β-silicon nitride (P6<sub>3</sub>/m, No. 176), Zn-for-Si substitution, total magnetic moment 2 μB for q = 0 and 1 μB for q = -1 / HISS (remark: such values missed their lab check) / emission width at 0 K (electron capture at charge 0) 0.64 eV